Calculated properties

Formula  Case  Theory  Remark  Result
the aqueous cleavage of the Si-O bond of Si(CH3)2(OSi(CH3)3)-OSi(CH3)3 by acid hydrolysis with H3O⁺  3 further explicit waters, etchant at 1 mol/L, direct path with no adduct  r2SCAN-D4/SMD//B3LYP-D4  this method missed its lab check; probably too high, as the hydronium must stay beside the bond  Gibbs energy of the reactant complex relative to the separated reactants (25 °C) 21.7 kJ/mol; Gibbs energy of the product complex relative to the separated reactants (25 °C) 33.7 kJ/mol
aqueous oxidation of the Si-H bond of Si(BH3⁻)(SiH3)(OH)-H (a cluster model of silicon with boron) by HO2⁻  multistep oxidation in 1 M etchant with 3 extra explicit solvent waters  ωB97M-V/C-PCM//B3LYP-D4  this method missed its lab check; continuum solvation is poor at so high a charge  Gibbs energy of the reactant complex relative to the separated reactants (25 °C) 16.6 kJ/mol; Gibbs energy of the first transition state relative to the separated reactants (Si-O forms, 25 °C) 45.4 kJ/mol; Gibbs energy of the intermediate relative to the separated reactants (adduct, 25 °C) 41.7 kJ/mol; Gibbs energy of the second transition state relative to the separated reactants (H-O forms, Si-H breaks, O-O breaks and H transfer, 25 °C) 87.6 kJ/mol; Gibbs energy of the product complex relative to the separated reactants (25 °C) -417.8 kJ/mol
the aqueous cleavage of the B-O bond of [B(OH)F2-OSiH3]⁻ (a cluster model of borosilicate glass) by HF2⁻  3 further explicit waters, etchant at 1 mol/L, dissociative path  ωB97M-V/SMD//B3LYP-D4  this method missed its lab check; continuum solvation is poor at so high a charge  Gibbs energy of the reactant complex relative to the separated reactants (25 °C) 21.8 kJ/mol; Gibbs energy of the intermediate relative to the separated reactants (with the bond broken and nothing in its place, 25 °C) 85.2 kJ/mol; Gibbs energy of the product complex relative to the separated reactants (25 °C) 10.0 kJ/mol
Si-Si dimer bond cleavage by aqueous OH⁻ at SiF-Si in the H-terminated nine-atom Si(100) cage cluster model of silicon  plus 3 explicit H2O, etchant conc. 1 M, proceeding associatively  ωB97M-V/C-PCM//B3LYP-D4  this method missed its lab check  Gibbs energy of the reactant complex relative to the separated reactants (25 °C) 40.0 kJ/mol; Gibbs energy of the first transition state relative to the separated reactants (Si-O forms and H transfer, 25 °C) 36.8 kJ/mol; Gibbs energy of the first intermediate relative to the separated reactants (adduct, 25 °C) -33.5 kJ/mol; Gibbs energy of the second transition state relative to the separated reactants (Si-Si breaks, 25 °C) -28.1 kJ/mol; Gibbs energy of the second intermediate relative to the separated reactants (with the bond broken and a new group on the center, 25 °C) -41.5 kJ/mol; Gibbs energy of the third transition state relative to the separated reactants (H transfer, 25 °C) -28.4 kJ/mol
the aqueous cleavage of the Si-O bond of Si(OH)3-OSiH3 (a cluster model of SiO2) by F⁻  3 further explicit waters, etchant at 1 mol/L, associative path  PBE0-D3(BJ)/SMD//B3LYP-D4  this method missed its lab check  Gibbs energy of the reactant complex relative to the separated reactants (25 °C) 3.0 kJ/mol; Gibbs energy of the first transition state relative to the separated reactants (Si-F forms, 25 °C) 40.1 kJ/mol; Gibbs energy of the intermediate relative to the separated reactants (adduct, 25 °C) 29.8 kJ/mol; Gibbs energy of the second transition state relative to the separated reactants (Si-O breaks, 25 °C) 58.0 kJ/mol; Gibbs energy of the product complex relative to the separated reactants (25 °C) 16.4 kJ/mol
aqueous acid attack by H3O⁺ on cluster-modeled SiCN (Si(CH3)(NH2)2-NHSiH3) with hydrolytic Si-N bond rupture  plus 3 explicit H2O, etchant conc. 1 M, proceeding associatively  ωB97M-V/C-PCM//B3LYP-D4  this method missed its lab check  Gibbs energy of the reactant complex relative to the separated reactants (25 °C) -25.3 kJ/mol; Gibbs energy of the first transition state relative to the separated reactants (Si-O forms, 25 °C) -9.7 kJ/mol; Gibbs energy of the first intermediate relative to the separated reactants (adduct, 25 °C) -20.2 kJ/mol; Gibbs energy of the second intermediate relative to the separated reactants (adduct, 25 °C) -6.4 kJ/mol; Gibbs energy of the third transition state relative to the separated reactants (H transfer, 25 °C) 5.6 kJ/mol; Gibbs energy of the third intermediate relative to the separated reactants (adduct, 25 °C) -49.2 kJ/mol
aqueous reaction Si(NH2)3-N(SiH3)2 + HF2⁻ (Si–N scission, SiN_x cluster model)  plus 3 explicit H2O, etchant conc. 1 M, proceeding associatively  LC-ωPBE-D3(BJ)/SMD//B3LYP-D4  this method missed its lab check  Gibbs energy of the reactant complex relative to the separated reactants (25 °C) 21.2 kJ/mol; Gibbs energy of the first transition state relative to the separated reactants (Si-F forms, 25 °C) 39.6 kJ/mol; Gibbs energy of the intermediate relative to the separated reactants (adduct, 25 °C) -7.6 kJ/mol; Gibbs energy of the second transition state relative to the separated reactants (Si-N breaks and H transfer, 25 °C) 85.8 kJ/mol; Gibbs energy of the product complex relative to the separated reactants (25 °C) -18.2 kJ/mol
aqueous oxidation of the Si-Si bond of Si(SiH3)2(OH)-SiH3 (a cluster model of silicon) by H2O2 with H3O⁺  one-step oxidation mechanism, with 3 additional explicit waters, etchant as a preformed complex at 1 M  ωB97M-V/SMD//B3LYP-D4  this method missed its lab check  Gibbs energy of the reactant complex relative to the separated reactants (25 °C) 17.0 kJ/mol; Gibbs energy of the transition state relative to the separated reactants (2 Si-O bonds form, Si-Si breaks, O-O breaks and 3 H transfers, 25 °C) 118.5 kJ/mol; Gibbs energy of the product complex relative to the separated reactants (25 °C) -511.8 kJ/mol
aqueous cleavage of the Si-N bond of Si(OPO(OH)2)(OH)2-NHSiH3 (a cluster model of nitride in phosphoric acid) by water (helped by H3PO4)  plus 3 explicit H2O, etchant conc. 1 M, proceeding associatively  ωB97M-V/C-PCM//B3LYP-D4  this method missed its lab check  Gibbs energy of the reactant complex relative to the separated reactants (25 °C) 1.5 kJ/mol; Gibbs energy of the first transition state relative to the separated reactants (Si-O forms, 25 °C) 23.6 kJ/mol; Gibbs energy of the first intermediate relative to the separated reactants (adduct, 25 °C) 1.1 kJ/mol; Gibbs energy of the second intermediate relative to the separated reactants (adduct, 25 °C) 3.6 kJ/mol; Gibbs energy of the third transition state relative to the separated reactants (Si-N breaks, 25 °C) 10.7 kJ/mol; Gibbs energy of the product complex relative to the separated reactants (25 °C) -65.2 kJ/mol
aqueous-phase reaction Ge(SiH3)2(OH)-GeH3 + HF2⁻ (Ge–Ge cleavage, SiGe cluster model)  microsolvated by 3 additional H2O, c(etchant) = 1 mol/L, direct path without an adduct  r2SCAN-D4/SMD//B3LYP-D4  this method missed its lab check  Gibbs energy of the reactant complex relative to the separated reactants (25 °C) 19.3 kJ/mol; Gibbs energy of the first transition state relative to the separated reactants (Ge-F forms and Ge-Ge breaks, 25 °C) 123.8 kJ/mol; Gibbs energy of the first intermediate relative to the separated reactants (with the bond broken and a new group on the center, 25 °C) 110.9 kJ/mol; Gibbs energy of the second transition state relative to the separated reactants (Ge-F forms and 2 H transfers, 25 °C) 126.7 kJ/mol; Gibbs energy of the second intermediate relative to the separated reactants (with the bond broken and a new group on the center, 25 °C) 116.0 kJ/mol; Gibbs energy of the product complex relative to the separated reactants (25 °C) 14.9 kJ/mol
the aqueous cleavage of the In-Sb bond of InCl2(H2O)-SbH2 (a cluster model of InSb) by HF  3 further explicit waters, etchant at 1 mol/L, a path on which the metal first binds the new group  ωB97M-V/SMD//B3LYP-D4  this method missed its lab check; includes the metal's uptake of water; the metal may hold too few waters  Gibbs energy of the reactant complex relative to the separated reactants (25 °C) 11.4 kJ/mol; Gibbs energy of the first transition state relative to the separated reactants (In-F forms, 25 °C) 31.3 kJ/mol; Gibbs energy of the first intermediate relative to the separated reactants (with the bond whole and a new group other than water on the metal, 25 °C) 17.9 kJ/mol; Gibbs energy of the second transition state relative to the separated reactants (H transfer, 25 °C) 100.6 kJ/mol; Gibbs energy of the second intermediate relative to the separated reactants (with the bond whole and a new group other than water on the metal, 25 °C) 44.4 kJ/mol; Gibbs energy of the product complex relative to the separated reactants (25 °C) 32.1 kJ/mol
aqueous oxidation of the Si-Si bond of SiH2-SiH2 in the ring SiH2(SiH2)3 (a cluster model of amorphous silicon) by H2O2  oxidation by a one-step mechanism, 1 mol dm⁻³ etchant, 3 explicit water molecules added  ωB97M-V/C-PCM//B3LYP-D4  this method missed its lab check  Gibbs energy of the reactant complex relative to the separated reactants (25 °C) 27.8 kJ/mol; Gibbs energy of the transition state relative to the separated reactants (2 Si-O bonds form, Si-Si breaks, O-O breaks and 3 H transfers, 25 °C) 125.0 kJ/mol; Gibbs energy of the product complex relative to the separated reactants (25 °C) -508.9 kJ/mol
aqueous cleavage of the Si-H bond of Si(OSiH3)3-H (a cluster model of silicon's native oxide) by water (helped by H3PO4)  plus 3 explicit H2O, etchant conc. 1 M, proceeding associatively  PBE0-D3(BJ)/SMD//B3LYP-D4  this method missed its lab check  Gibbs energy of the reactant complex relative to the separated reactants (25 °C) 34.2 kJ/mol; Gibbs energy of the intermediate relative to the separated reactants (adduct, 25 °C) 80.6 kJ/mol; Gibbs energy of the second transition state relative to the separated reactants (Si-H breaks and 2 H transfers, 25 °C) 103.7 kJ/mol; Gibbs energy of the product complex relative to the separated reactants (25 °C) -53.9 kJ/mol
scission by HF(aq) with HCl(aq) of the Si–N bond in the SiF3-NHSiH3 cluster model of SiN_x  associative route in 1 M pre-associated etchant with 3 extra explicit solvent waters  ωB97M-V/C-PCM//B3LYP-D4  this method missed its lab check  Gibbs energy of the reactant complex relative to the separated reactants (25 °C) 33.5 kJ/mol; Gibbs energy of the first transition state relative to the separated reactants (Si-F forms, 25 °C) 40.6 kJ/mol; Gibbs energy of the first intermediate relative to the separated reactants (adduct, 25 °C) 39.5 kJ/mol; Gibbs energy of the second intermediate relative to the separated reactants (adduct, 25 °C) -18.6 kJ/mol; Gibbs energy of the third transition state relative to the separated reactants (Si-O forms and H transfer, 25 °C) -13.3 kJ/mol; Gibbs energy of the third intermediate relative to the separated reactants (adduct, 25 °C) -39.8 kJ/mol
the aqueous cleavage of the Si-H bond of Si(SiH3)3-H (a cluster model of silicon) by F⁻  3 further explicit waters, etchant at 1 mol/L, direct path with no adduct  LC-ωPBE-D3(BJ)/SMD//B3LYP-D4  this method missed its lab check  Gibbs energy of the reactant complex relative to the separated reactants (25 °C) 35.8 kJ/mol; Gibbs energy of the transition state relative to the separated reactants (Si-F forms, Si-H breaks and H transfer, 25 °C) 137.1 kJ/mol; Gibbs energy of the product complex relative to the separated reactants (25 °C) 14.1 kJ/mol
Cl2 oxidation of the Si–H bond of the Si model cluster SiH(SiH3)2–H in water  oxidation by a one-step mechanism, 1 mol dm⁻³ etchant, 3 explicit water molecules added  DLPNO-CCSD(T)/CBS//B3LYP-D4 plus ωB97M-V/SMD solvation  this method missed its lab check  Gibbs energy of the reactant complex relative to the separated reactants (25 °C) 31.3 kJ/mol; Gibbs energy of the transition state relative to the separated reactants (Si-O forms, H-Cl forms, Si-H breaks, Cl-Cl breaks and 2 H transfers, 25 °C) 54.4 kJ/mol; Gibbs energy of the product complex relative to the separated reactants (25 °C) -280.0 kJ/mol
Si–O bond cleavage by aqueous OH⁻ at SiF2-O in the SiF2O(SiH2O) ring (a cluster model of strained SiO2)  plus 3 explicit H2O, etchant conc. 1 M, proceeding associatively  ωB97M-V/SMD//B3LYP-D4  this method missed its lab check  Gibbs energy of the reactant complex relative to the separated reactants (25 °C) 36.1 kJ/mol; Gibbs energy of the intermediate relative to the separated reactants (adduct, 25 °C) -120.6 kJ/mol; Gibbs energy of the second transition state relative to the separated reactants (Si-O breaks, 25 °C) -114.1 kJ/mol; Gibbs energy of the product complex relative to the separated reactants (25 °C) -179.1 kJ/mol
acid hydrolysis of the Si–Br bond in Si(SiH3)3–Br (a cluster model of halogen-etched silicon) by H3O⁺ in aqueous solution  plus 3 explicit H2O, etchant conc. 1 M, proceeding associatively  r2SCAN-D4/SMD//B3LYP-D4  this method missed its lab check; a structure keeps a stray imaginary mode; probably too high, as the hydronium must stay beside the bond  Gibbs energy of the reactant complex relative to the separated reactants (25 °C) 34.1 kJ/mol
aqueous acid attack by H3O⁺ on cluster-modeled Y2O3 (Y(OH)2(H2O)-OY(OH)2(H2O)) with hydrolytic Y-O bond rupture  extra explicit H2O: 3, etchant: 1 mol/L, reaction type: hydrolysis  PBE0-D3(BJ)/SMD//B3LYP-D4  this method missed its lab check; includes the metal's uptake of water; the metal may hold too few waters; forms with a further bridge, which can be much lower, were left out  Gibbs energy of the reactant complex relative to the separated reactants (25 °C) -106.7 kJ/mol; Gibbs energy of the transition state relative to the separated reactants (Y-O breaks, 25 °C) -59.4 kJ/mol; Gibbs energy of the product complex relative to the separated reactants (25 °C) -77.7 kJ/mol
aqueous acid attack by H3O⁺ on cluster-modeled SiO2 (Si(OH)3-OSi(OH)F2) with hydrolytic Si-O bond rupture  plus 3 explicit H2O, etchant conc. 1 M, proceeding associatively  r2SCAN-D4/SMD//B3LYP-D4  this method missed its lab check; probably too high, as the hydronium must stay beside the bond  Gibbs energy of the reactant complex relative to the separated reactants (25 °C) 17.4 kJ/mol; Gibbs energy of the first intermediate relative to the separated reactants (adduct, 25 °C) 62.3 kJ/mol; Gibbs energy of the second intermediate relative to the separated reactants (adduct, 25 °C) 82.1 kJ/mol; Gibbs energy of the product complex relative to the separated reactants (25 °C) 36.0 kJ/mol
aqueous cleavage of the Si-Si bond of SiH2(OH)-SiH2BH3⁻ (a cluster model of boron-doped silicon) by HF2⁻  plus 3 explicit H2O, etchant conc. 1 M, proceeding associatively  r2SCAN-D4/SMD//B3LYP-D4  this method missed its lab check; continuum solvation is poor at so high a charge  Gibbs energy of the reactant complex relative to the separated reactants (25 °C) 17.2 kJ/mol; Gibbs energy of the intermediate relative to the separated reactants (adduct, 25 °C) 52.4 kJ/mol; Gibbs energy of the second transition state relative to the separated reactants (Si-Si breaks and 2 H transfers, 25 °C) 115.1 kJ/mol; Gibbs energy of the product complex relative to the separated reactants (25 °C) -95.5 kJ/mol
InCl2(H2O)-SbH2 + H2O2 reaction in water (In–Sb bond oxidation, cluster model of InSb)  multistep oxidation in 1 M etchant with 3 extra explicit solvent waters  ωB97M-V/C-PCM//B3LYP-D4  this method missed its lab check; includes the metal's uptake of water; the metal may hold too few waters  Gibbs energy of the reactant complex relative to the separated reactants (25 °C) 15.4 kJ/mol; Gibbs energy of the first intermediate relative to the separated reactants (with the bond whole and no new group other than water on the metal after the oxidant has split, 25 °C) -180.5 kJ/mol; Gibbs energy of the second transition state relative to the separated reactants (2 H transfers, 25 °C) -176.5 kJ/mol; Gibbs energy of the second intermediate relative to the separated reactants (with the bond whole and no new group other than water on the metal after the oxidant has split, 25 °C) -234.7 kJ/mol; Gibbs energy of the product complex relative to the separated reactants (25 °C) -281.4 kJ/mol
oxidation of the Ge–H bond in the germanium cluster model GeH(GeH3)2-H by HO2⁻ in water  oxidation by a one-step mechanism, 1 mol dm⁻³ etchant, 3 explicit water molecules added  ωB97M-V/C-PCM//B3LYP-D4  this method missed its lab check  Gibbs energy of the reactant complex relative to the separated reactants (25 °C) 29.9 kJ/mol; Gibbs energy of the product complex relative to the separated reactants (25 °C) -328.7 kJ/mol
aqueous-phase Si–H bond scission by H2O with NH3 assistance in the Si model cluster Si(SiH3)3-H  plus 3 explicit H2O, etchant conc. 1 M, proceeding associatively  ωB97M-V/C-PCM//B3LYP-D4  this method missed its lab check  Gibbs energy of the reactant complex relative to the separated reactants (25 °C) 35.8 kJ/mol; Gibbs energy of the first transition state relative to the separated reactants (Si-O forms and H transfer, 25 °C) 83.4 kJ/mol; Gibbs energy of the intermediate relative to the separated reactants (adduct, 25 °C) 72.0 kJ/mol; Gibbs energy of the second transition state relative to the separated reactants (Si-H breaks and 2 H transfers, 25 °C) 114.7 kJ/mol; Gibbs energy of the product complex relative to the separated reactants (25 °C) -14.5 kJ/mol
scission by HF(aq) with HCl(aq) of the Si–N bond in the Si(NH2)2F-NHSiH3 cluster model of SiN_x  associative route in 1 M pre-associated etchant with 3 extra explicit solvent waters  LC-ωPBE-D3(BJ)/SMD//B3LYP-D4  this method missed its lab check  Gibbs energy of the reactant complex relative to the separated reactants (25 °C) -16.3 kJ/mol; Gibbs energy of the first transition state relative to the separated reactants (Si-F forms and H transfer, 25 °C) -10.9 kJ/mol; Gibbs energy of the first intermediate relative to the separated reactants (adduct, 25 °C) -61.9 kJ/mol; Gibbs energy of the second transition state relative to the separated reactants (H transfer, 25 °C) -48.9 kJ/mol; Gibbs energy of the second intermediate relative to the separated reactants (adduct, 25 °C) -69.4 kJ/mol; Gibbs energy of the third transition state relative to the separated reactants (Si-O forms, 25 °C) -53.6 kJ/mol
Ge-H bond cleavage in GeH(SiH3)2-H (a cluster model of SiGe) by F⁻ in aqueous solution  microsolvated by 3 additional H2O, c(etchant) = 1 mol/L, direct path without an adduct  ωB97M-V/C-PCM//B3LYP-D4  this method missed its lab check  Gibbs energy of the reactant complex relative to the separated reactants (25 °C) 45.1 kJ/mol; Gibbs energy of the transition state relative to the separated reactants (Ge-O forms, Ge-H breaks and H transfer, 25 °C) 183.2 kJ/mol; Gibbs energy of the product complex relative to the separated reactants (25 °C) 54.2 kJ/mol
aqueous Si-O scission with HF as the etching species (Si(OH)3-OSi(OH)3 cluster for SiO2)  plus 3 explicit H2O, etchant conc. 1 M, proceeding associatively  ωB97M-V/SMD//B3LYP-D4  this method missed its lab check  Gibbs energy of the reactant complex relative to the separated reactants (25 °C) 15.9 kJ/mol; Gibbs energy of the first transition state relative to the separated reactants (Si-F forms, 25 °C) 58.3 kJ/mol; Gibbs energy of the first intermediate relative to the separated reactants (adduct, 25 °C) 32.8 kJ/mol; Gibbs energy of the second transition state relative to the separated reactants (H transfer, 25 °C) 34.4 kJ/mol; Gibbs energy of the second intermediate relative to the separated reactants (adduct, 25 °C) 30.8 kJ/mol; Gibbs energy of the third transition state relative to the separated reactants (Si-O breaks, 25 °C) 36.3 kJ/mol
NH3 attack in aqueous solution that breaks the Si–Si bond of the silicon model compound SiH3-SiH3  microsolvated by 3 additional H2O, c(etchant) = 1 mol/L, direct path without an adduct  PBE0-D3(BJ)/SMD//B3LYP-D4  this method missed its lab check  Gibbs energy of the reactant complex relative to the separated reactants (25 °C) 28.2 kJ/mol; Gibbs energy of the intermediate relative to the separated reactants (with the bond broken and a new group on the center, 25 °C) 130.7 kJ/mol; Gibbs energy of the second transition state relative to the separated reactants (2 H transfers, 25 °C) 138.7 kJ/mol; Gibbs energy of the product complex relative to the separated reactants (25 °C) -21.1 kJ/mol
the aqueous cleavage of the Si-N bond of SiF3-NHSiH3 (a cluster model of silicon nitride) by OH⁻ with N(CH3)4⁺  3 further explicit waters, etchant at 1 mol/L, its parts already together, associative path  ωB97M-V/C-PCM//B3LYP-D4  this method missed its lab check  Gibbs energy of the reactant complex relative to the separated reactants (25 °C) -4.1 kJ/mol; Gibbs energy of the first transition state relative to the separated reactants (Si-O forms and H transfer, 25 °C) 13.0 kJ/mol; Gibbs energy of the first intermediate relative to the separated reactants (adduct, 25 °C) -91.6 kJ/mol; Gibbs energy of the second transition state relative to the separated reactants (H transfer, 25 °C) -25.7 kJ/mol; Gibbs energy of the second intermediate relative to the separated reactants (adduct, 25 °C) -34.1 kJ/mol; Gibbs energy of the third intermediate relative to the separated reactants (adduct, 25 °C) -45.7 kJ/mol
the aqueous cleavage of the Ge-O bond of GeCl(OH)2-OGeH3 (a cluster model of GeO2) by OH⁻  3 further explicit waters, etchant at 1 mol/L, associative path  PBE0-D3(BJ)/SMD//B3LYP-D4  this method missed its lab check  Gibbs energy of the reactant complex relative to the separated reactants (25 °C) -17.4 kJ/mol; Gibbs energy of the first transition state relative to the separated reactants (Ge-O forms and 2 H transfers, 25 °C) 18.1 kJ/mol; Gibbs energy of the first intermediate relative to the separated reactants (adduct, 25 °C) -38.9 kJ/mol; Gibbs energy of the second transition state relative to the separated reactants (2 H transfers, 25 °C) 12.6 kJ/mol; Gibbs energy of the second intermediate relative to the separated reactants (adduct, 25 °C) 10.4 kJ/mol; Gibbs energy of the third transition state relative to the separated reactants (Ge-O breaks, 25 °C) 17.6 kJ/mol
the aqueous cleavage of the Si-O bond of Si(OH)3-OPO(OH)2 (a cluster model of phosphosilicate glass) by HF  3 further explicit waters, etchant at 1 mol/L, associative path  PBE0-D3(BJ)/SMD//B3LYP-D4  this method missed its lab check  Gibbs energy of the reactant complex relative to the separated reactants (25 °C) -19.2 kJ/mol; Gibbs energy of the first transition state relative to the separated reactants (Si-F forms and H transfer, 25 °C) 21.8 kJ/mol; Gibbs energy of the intermediate relative to the separated reactants (adduct, 25 °C) -20.7 kJ/mol; Gibbs energy of the second transition state relative to the separated reactants (Si-O breaks, 25 °C) -6.5 kJ/mol; Gibbs energy of the product complex relative to the separated reactants (25 °C) -34.0 kJ/mol
aqueous reaction in which H2O2 oxidizes the germanium cluster model Ge(GeH3)(OH)2-H at its Ge–H bond  oxidation by a one-step mechanism, 1 mol dm⁻³ etchant, 3 explicit water molecules added  ωB97M-V/C-PCM//B3LYP-D4  this method missed its lab check  Gibbs energy of the reactant complex relative to the separated reactants (25 °C) 14.8 kJ/mol; Gibbs energy of the product complex relative to the separated reactants (25 °C) -364.9 kJ/mol